Relaxed structures from a DFT study of these cases:
- the reaction Co(acac)* + Cl* + Hacac(g) → Co(acac)2* + HCl(g) at the added Co atom (originally bonded to 4 Cl) on CoCl2(10-14) with one added CoCl2 unit
- the reaction Co(acac)2* → Co(acac)2(g) at the added Co atom (originally bonded to 4 Cl) on CoCl2(10-14) with one added CoCl2 unit
- the reaction Co* + 2 Cl* → CoCl2(g) at the added Co atom (originally bonded to 4 Cl) on CoCl2(10-14) with one added CoCl2 unit
- the reaction Co* + 2 Cl* + 2 Hacac(g) → Co(acac)2(g) + 2 HCl(g) at the added Co atom (originally bonded to 4 Cl) on CoCl2(10-14) with one added CoCl2 unit
- the etch reaction CoCl2(s) + 2 Hacac(g) → Co(acac)2(g) + 2 HCl(g) of bulk CoCl2 (R-3m)
- the added Co atom (originally bonded to 4 Cl) carrying 1 acac (the surface has 1 Cl fewer) on CoCl2(10-14) with one added CoCl2 unit
- the added Co atom (originally bonded to 4 Cl) carrying 2 acac (the surface has 2 Cl fewer) on CoCl2(10-14) with one added CoCl2 unit

They can include metastable forms and reference structures, such as a clean host or a free molecule. Learned potentials proposed many of the starting structures, and made any amorphous part.

A slab (C10Cl48Co25H14O4, net moment 75 μB), relaxed in r2SCAN+rVV10 with the first 18 atoms held:
101
Lattice="12.6963 0 0 4.9352 11.6979 0 0 0 30" pbc="T T F"
Cl 12.586 0.162 6.004
Cl 2.826 2.115 6
Cl 5.766 4.064 6.002
Cl 8.706 6.013 6.003
Cl 11.646 7.96 6.004
Cl 14.584 9.909 6.005
Cl 7.898 0.851 6.411
Cl 10.836 2.801 6.411
Cl 13.774 4.753 6.413
Cl 4.016 6.702 6.414
Cl 6.955 8.65 6.414
Cl 9.894 10.598 6.411
Co 10.335 0.365 6.519
Co 13.272 2.317 6.518
Co 3.514 4.268 6.518
Co 6.454 6.216 6.52
Co 9.395 8.165 6.52
Co 12.332 10.114 6.519
Co 7.794 1.004 8.815
Co 10.734 2.959 8.818
Co 13.668 4.918 8.831
Co 3.906 6.869 8.834
Co 6.846 8.811 8.827
Co 9.789 10.754 8.819
Cl 10.198 0.572 8.854
Cl 5.407 1.412 8.866
Cl 13.138 2.529 8.853
Cl 8.347 3.359 8.861
Cl 3.374 4.485 8.855
Cl 11.289 5.314 8.881
Cl 6.311 6.43 8.856
Cl 14.219 7.275 8.904
Cl 9.252 8.374 8.856
Cl 4.464 9.217 8.897
Cl 12.194 10.319 8.858
Cl 7.404 11.161 8.879
Cl 7.732 1.104 11.249
Cl 0.036 0.004 11.318
Co 5.352 1.503 11.302
Cl 2.951 1.947 11.331
Cl 10.669 3.039 11.256
Co 8.284 3.444 11.297
Cl 5.874 3.888 11.313
Cl 13.612 4.993 11.273
Co 11.223 5.395 11.323
Cl 8.806 5.813 11.288
Cl 3.859 6.957 11.281
Co 14.15 7.375 11.34
Cl 6.793 8.902 11.277
Co 4.414 9.313 11.349
Cl 9.726 10.852 11.254
Co 7.359 11.253 11.324
Cl 11.743 7.741 11.419
Cl 14.746 9.743 11.427
Co 12.537 0.2 13.642
Co 8.657 6.007 13.616
Cl 5.281 1.622 13.716
Co 2.826 2.087 13.677
Cl 8.183 3.571 13.721
Co 5.748 4.043 13.655
Cl 14.126 7.439 13.735
Cl 12.197 10.207 13.736
Cl 7.283 11.392 13.75
Cl 11.086 5.437 13.756
Cl 4.378 9.486 13.799
Co 11.648 7.815 13.904
Co 14.602 9.882 13.865
Cl 10.31 0.44 14.125
Cl 9.316 8.143 14.097
Cl 6.413 6.187 14.222
Cl 13.283 2.31 14.258
Cl 3.518 4.218 14.287
O 12.08 8.052 15.893
O 14.188 9.707 15.968
Co 12.198 10.166 16.097
H 12.587 5.279 16.159
H 7.314 2.827 16.27
H 4.06 8.536 16.391
H 7.825 9.942 16.41
O 7.35 0.312 16.593
C 12.766 7.318 16.692
C 14.698 8.844 16.78
O 10.399 9.954 16.769
C 6.347 1.04 16.895
H 11.175 5.933 16.984
C 12.265 5.941 16.971
C 9.604 10.918 17.022
C 5.043 0.568 17.085
C 6.64 2.502 17.064
H 5.734 3.107 17.065
C 16.133 9.016 17.152
H 16.392 10.075 17.169
H 4.274 1.296 17.308
C 13.978 7.744 17.251
C 8.178 10.519 17.267
H 7.527 11.376 17.427
H 12.664 5.549 17.904
H 14.47 7.081 17.949
H 7.164 2.656 18.011
H 3.659 8.55 18.11
H 8.135 9.861 18.138

A slab (C10Cl48Co25H14O4, net moment 75 μB), relaxed in r2SCAN+rVV10 with the first 18 atoms held:
101
Lattice="12.6963 0 0 4.9352 11.6979 0 0 0 30" pbc="T T F"
Cl 12.586 0.162 6.004
Cl 2.826 2.115 6
Cl 5.766 4.064 6.002
Cl 8.706 6.013 6.003
Cl 11.646 7.96 6.004
Cl 14.584 9.909 6.005
Cl 7.898 0.851 6.411
Cl 10.836 2.801 6.411
Cl 13.774 4.753 6.413
Cl 4.016 6.702 6.414
Cl 6.955 8.65 6.414
Cl 9.894 10.598 6.411
Co 10.335 0.365 6.519
Co 13.272 2.317 6.518
Co 3.514 4.268 6.518
Co 6.454 6.216 6.52
Co 9.395 8.165 6.52
Co 12.332 10.114 6.519
Co 7.792 1.007 8.818
Co 10.727 2.966 8.817
Co 13.665 4.922 8.833
Co 3.902 6.866 8.835
Co 6.85 8.807 8.823
Co 9.797 10.752 8.819
Cl 10.194 0.576 8.855
Cl 5.409 1.41 8.869
Cl 13.132 2.536 8.852
Cl 8.343 3.362 8.866
Cl 3.37 4.486 8.856
Cl 11.285 5.322 8.881
Cl 6.309 6.428 8.855
Cl 14.215 7.274 8.912
Cl 9.258 8.371 8.856
Cl 4.463 9.212 8.886
Cl 12.198 10.318 8.859
Cl 7.416 11.156 8.864
Cl 0.052 0.003 11.251
Cl 7.723 1.108 11.258
Co 5.348 1.506 11.314
Cl 2.954 1.951 11.301
Cl 10.659 3.049 11.253
Co 8.277 3.448 11.309
Cl 5.87 3.889 11.305
Cl 13.603 4.997 11.28
Co 11.208 5.403 11.321
Cl 8.792 5.824 11.293
Cl 3.857 6.957 11.283
Cl 6.799 8.902 11.267
Co 4.414 9.316 11.327
Cl 9.733 10.855 11.262
Co 7.367 11.253 11.306
Co 14.148 7.369 11.359
Cl 14.736 9.721 11.426
Cl 11.741 7.742 11.452
Co 12.567 0.233 13.568
Co 2.815 2.138 13.639
Co 5.73 4.076 13.642
Co 8.652 6.027 13.622
Cl 5.25 1.654 13.746
Cl 8.157 3.582 13.736
Cl 11.06 5.443 13.738
Cl 7.27 11.428 13.725
Cl 14.121 7.464 13.772
Cl 4.415 9.515 13.765
Cl 12.21 10.231 13.798
Cl 10.313 0.481 13.867
Co 11.691 7.849 13.927
Co 14.663 9.868 13.886
Cl 13.266 2.349 14.212
Cl 3.485 4.285 14.199
Cl 6.408 6.22 14.197
Cl 9.348 8.136 14.196
H 13.134 5.819 15.887
O 14.47 9.784 15.945
O 12.03 8.202 15.95
Co 12.522 10.275 16.1
H 9.916 2.681 16.178
O 8.074 0.481 16.302
H 11.491 5.509 16.413
H 4.296 9.149 16.383
C 12.435 5.97 16.711
C 9.144 0.843 16.846
C 15.29 10.365 16.796
C 9.356 2.312 17.045
C 12.224 7.429 16.96
H 8.401 2.832 17.077
C 16.434 9.518 17.244
C 15.124 11.651 17.248
H 12.802 5.466 17.603
H 16.032 8.638 17.755
H 10.97 0.362 17.874
H 9.946 2.522 17.937
H 4.407 10.053 17.915
O 11.812 10.193 17.902
C 12.212 7.887 18.28
C 11.93 9.199 18.684
H 12.352 7.147 19.054
C 11.738 9.5 20.142
H 10.722 9.872 20.291
H 12.415 10.304 20.433
H 11.9 8.632 20.777

A slab (C10Cl48Co25H14O4, net moment 75 μB), relaxed in r2SCAN+rVV10 with the first 18 atoms held:
101
Lattice="12.6963 0 0 4.9352 11.6979 0 0 0 30" pbc="T T F"
Cl 12.586 0.162 6.004
Cl 2.826 2.115 6
Cl 5.766 4.064 6.002
Cl 8.706 6.013 6.003
Cl 11.646 7.96 6.004
Cl 14.584 9.909 6.005
Cl 7.898 0.851 6.411
Cl 10.836 2.801 6.411
Cl 13.774 4.753 6.413
Cl 4.016 6.702 6.414
Cl 6.955 8.65 6.414
Cl 9.894 10.598 6.411
Co 10.335 0.365 6.519
Co 13.272 2.317 6.518
Co 3.514 4.268 6.518
Co 6.454 6.216 6.52
Co 9.395 8.165 6.52
Co 12.332 10.114 6.519
Co 7.792 1.011 8.814
Co 10.728 2.958 8.816
Co 13.668 4.912 8.821
Co 3.908 6.866 8.838
Co 6.842 8.813 8.836
Co 9.785 10.759 8.819
Cl 10.199 0.575 8.859
Cl 5.407 1.41 8.863
Cl 13.135 2.527 8.855
Cl 8.341 3.365 8.868
Cl 3.377 4.483 8.854
Cl 11.282 5.307 8.866
Cl 6.311 6.433 8.858
Cl 14.223 7.262 8.885
Cl 9.249 8.379 8.854
Cl 4.459 9.215 8.911
Cl 12.195 10.326 8.855
Cl 7.398 11.158 8.884
Cl 7.722 1.113 11.25
Co 5.36 1.507 11.309
Cl 2.983 1.958 11.272
Cl 10.656 3.059 11.252
Co 8.279 3.46 11.314
Cl 5.884 3.901 11.313
Cl 13.602 4.998 11.267
Co 11.213 5.389 11.311
Cl 8.803 5.839 11.314
Cl 3.839 6.942 11.291
Co 14.145 7.346 11.331
Cl 11.723 7.756 11.272
Cl 6.796 8.903 11.289
Cl 9.73 10.853 11.264
Co 7.353 11.265 11.329
Co 4.396 9.314 11.361
Cl 14.683 9.679 11.399
Cl 4.996 11.678 11.401
Cl 10.23 0.519 13.619
Co 2.799 2.183 13.59
Co 11.594 8.023 13.589
Cl 5.273 1.671 13.733
Cl 8.191 3.591 13.748
Co 5.77 4.087 13.652
Cl 11.097 5.532 13.732
Co 8.688 6.02 13.654
Cl 13.964 7.448 13.781
Cl 4.319 9.435 13.762
Cl 7.336 11.465 13.772
Co 12.624 0.134 13.857
Co 14.593 9.866 13.851
Cl 12.231 10.194 13.944
Cl 13.25 2.435 13.965
Cl 3.525 4.293 14.228
Cl 6.448 6.233 14.215
Cl 9.374 8.166 14.239
O 12.244 0.047 15.892
O 14.829 10.164 15.89
Co 10.222 0.505 15.95
H 14.475 7.561 16.326
H 7.049 11.138 16.325
H 5.624 0.057 16.38
O 8.334 0.679 16.428
O 10.768 2.314 16.441
H 12.428 4.584 16.444
C 0.346 0.529 16.81
C 14.078 9.601 16.802
C 11.821 2.664 17.033
C 12.546 11.528 17.01
C 14.477 8.218 17.198
C 6.425 11.348 17.196
C 6.198 0.229 17.298
C 11.98 4.122 17.331
C 12.867 1.768 17.386
C 12.983 10.221 17.362
H 6.143 1.292 17.526
H 11.007 4.585 17.491
H 6.03 10.385 17.53
H 15.507 8.243 17.562
H 2.097 0.092 17.984
H 13.826 7.808 17.967
H 12.359 9.643 18.029
H 0.937 2.127 18.059
H 10.689 11.332 18.095
H 12.642 4.299 18.177

A slab (C10Cl48Co25H14O4, net moment 75 μB), relaxed in r2SCAN+rVV10 with the first 18 atoms held:
101
Lattice="12.6963 0 0 4.9352 11.6979 0 0 0 30" pbc="T T F"
Cl 12.586 0.162 6.004
Cl 2.826 2.115 6
Cl 5.766 4.064 6.002
Cl 8.706 6.013 6.003
Cl 11.646 7.96 6.004
Cl 14.584 9.909 6.005
Cl 7.898 0.851 6.411
Cl 10.836 2.801 6.411
Cl 13.774 4.753 6.413
Cl 4.016 6.702 6.414
Cl 6.955 8.65 6.414
Cl 9.894 10.598 6.411
Co 10.335 0.365 6.519
Co 13.272 2.317 6.518
Co 3.514 4.268 6.518
Co 6.454 6.216 6.52
Co 9.395 8.165 6.52
Co 12.332 10.114 6.519
Co 7.792 1.006 8.818
Co 10.728 2.963 8.817
Co 13.665 4.922 8.832
Co 3.904 6.864 8.837
Co 6.85 8.807 8.823
Co 9.799 10.749 8.821
Cl 10.194 0.573 8.855
Cl 5.409 1.408 8.87
Cl 13.133 2.535 8.852
Cl 8.342 3.36 8.865
Cl 3.371 4.485 8.856
Cl 11.286 5.321 8.878
Cl 6.309 6.428 8.855
Cl 14.216 7.274 8.912
Cl 9.259 8.37 8.856
Cl 4.462 9.211 8.885
Cl 12.2 10.316 8.86
Cl 7.418 11.156 8.864
Cl 10.657 3.045 11.25
Cl 0.052 0.005 11.255
Cl 7.726 1.105 11.257
Co 5.351 1.501 11.316
Cl 2.955 1.95 11.302
Co 8.275 3.448 11.307
Cl 5.87 3.885 11.307
Cl 13.605 4.996 11.277
Co 11.207 5.4 11.317
Cl 8.79 5.822 11.295
Cl 3.858 6.958 11.283
Cl 6.798 8.902 11.266
Co 4.413 9.32 11.326
Cl 9.734 10.851 11.262
Co 7.367 11.253 11.306
Co 14.15 7.367 11.359
Cl 14.735 9.72 11.434
Cl 11.744 7.737 11.457
Co 12.561 0.231 13.572
Co 2.813 2.131 13.641
Co 5.731 4.07 13.644
Co 8.65 6.019 13.625
Cl 5.253 1.648 13.745
Cl 8.157 3.578 13.739
Cl 11.061 5.43 13.73
Cl 7.273 11.425 13.726
Cl 14.13 7.455 13.772
Cl 4.419 9.514 13.766
Cl 12.213 10.204 13.814
Cl 10.309 0.481 13.883
Co 11.701 7.822 13.936
Co 14.669 9.865 13.897
Cl 13.266 2.344 14.217
Cl 3.486 4.275 14.206
Cl 6.406 6.216 14.197
Cl 9.358 8.119 14.215
H 13.145 5.749 15.822
O 12.06 8.15 15.978
O 14.496 9.774 15.953
Co 12.536 10.182 16.12
O 8.019 0.413 16.313
H 9.872 2.667 16.279
H 11.511 5.471 16.39
H 4.358 9.25 16.393
C 12.476 5.899 16.67
C 15.294 10.377 16.812
C 9.07 0.809 16.868
H 8.268 2.783 17.02
C 12.316 7.356 16.962
C 9.232 2.283 17.08
C 16.466 9.569 17.255
C 15.079 11.652 17.273
H 12.858 5.363 17.536
H 16.098 8.657 17.734
H 10.906 0.387 17.906
H 9.724 2.499 18.029
H 4.405 10.115 17.95
O 12.057 10.111 18.009
C 12.42 7.785 18.285
C 12.217 9.093 18.749
H 12.604 7.021 19.027
C 12.174 9.353 20.228
H 11.198 9.771 20.482
H 12.919 10.11 20.479
H 12.347 8.456 20.818
